First-principles data

Calculations on a surface O atom (bonded to 4 Hf; 2.8 Å below the adsorbate-free surface's top heavy atom) beside intact adsorbed CHF3 on HfO2(001) (monoclinic, clean surface) (coverage 0.95 per nm²) with HSE06 ΔSCF on r²SCAN+rVV10 geometries (remark: its lab check passed, but had no case like this; the surface is metastable, as it has a lower form; a bond of the surface opens) yield an O 1s binding energy (referenced to the vacuum level of the adsorbate-free surface, calibrated to one measured line) of 536.08 eV and a ΔBE(O 1s) vs. the substrate peak of 0.03 eV.
With ωB97M-V/SMD//B3LYP-D4, we obtain for the aqueous etch step in which water breaks the Si-O bond of the Al-silicate cluster Si(OH)3-OAl(OH)2(H2O) with the aid of H3PO4 (3 further explicit waters, etchant at 1 mol/L, associative path) (remark: this method missed its lab check; includes the metal's uptake of water; the metal may hold too few waters; forms with a further bridge, which can be much lower, were left out) a relative Gibbs energy of the post-reaction complex (25 °C, separated reactants as zero) of -8.4 kJ/mol.
Calculations on the recoil ejection of SiBr from the surface of clean Si(100)-p(2×2) buckled-dimer surface after addition of 3.4 HBr per nm² (kick along the outward normal to the group SiBr as a whole, which has 3 Si-Si bonds to the surface and whose Si lies 2.07 Å below the highest atom, 1.18 nm² cell at 0 K, one trajectory after a recoil of 19.03 eV) with r²SCAN molecular dynamics yield a maximum pull-back force F_max(SiBr) of 4.59 eV/Å, a SiBr displacement along the outward normal at peak force of 1.21 Å, an angle of departure from the surface normal as the recoiling SiBr comes clear of 9 deg, an in-plane centre-of-mass kinetic energy of the SiBr group as it comes free of 0.21 eV, an internal kinetic energy E_kin,int of SiBr on clearing the surface of 0.01 eV and a kinetic energy in the slab upon escape of the SiBr species of 0.67 eV.
Calculations on gaseous Ru(allyl)2 (name: bis(allyl)ruthenium) with G0W0@ωB97X-D3(BJ)//ωB97X-D3(BJ) (remark: not checked against measurements; a ground state's spin is unsure) yield a negative of the energy of occupied level 13 relative to vacuum, counted from the highest, degenerate levels grouped of 18.4 eV, a negative of the energy of occupied level 14 relative to vacuum, counted from the highest, degenerate levels grouped of 21.4 eV and a negative of the energy of occupied level 15 relative to vacuum, counted from the highest, degenerate levels grouped of 24.8 eV.
With r²SCAN+rVV10, we obtain for polar orthorhombic (Pca21) HfO2 with Sc on 6.25% of the cation sites and compensating vacancies on 1.56% of the O sites ((111) film at -1% biaxial strain, one quasi-random Hf30Sc2O63 cell, uniform polarization reversal with oxygen crossing the cation planes, through Pbcm) a mean anion displacement relative to the cations of 0.685 Å and an effective charge per anion over the polarization reversal path of -2.03 e.
Calculations on the reaction Hf(CF3COO)* + 3 F* → Hf vacancy + HfF3(CF3COO)(g) at a top Hf atom (originally bonded to 6 F; already out on the surface, 6.3 Å from its lattice site) on fluorinated m-HfO2(-111), F areal density 18.3 × 10¹⁴ cm⁻² (in a rebuilt form of the surface, 1.31 nm² cell) with RPBE//r²SCAN+rVV10 (remark: not checked against measurements; the surface has many rebuilt forms, and lower ones may exist; the surface is metastable, as it has a lower form) yield an energy required for desorption of the etch product of 0.48 eV.
With rev-vdW-DF2//r²SCAN+rVV10, we obtain for the removal of one surface atom as SiF4(g) on initially bare 4H-SiC(11-20), after adsorbing 11.2 F per nm² (1.07 nm² cell) (remark: not checked against measurements; a rebuilt layer, which a real surface needn't reach; an upper bound) a lowest removal energy found among the sites, with any ligands supplied by the surface of 2.98 eV.
With DFT-PBEsol, we obtain for the band of the Hf-O stretch of O bonded to Hf (one mode per cell) at the reacting site after the step O-HfCl3* + O → O-HfOCl2* + Cl (earlier: HfCl4 binds at O-H and loses Cl as HCl) on Q³ α-cristobalite SiO2(101) surface (4.9 SiOH nm⁻²) (1.6 nm² cell) (remark: not checked against measurements; the product may have lower forms) a per-cell infrared absorption intensity for light polarized normal to the surface of 8.9 km/mol.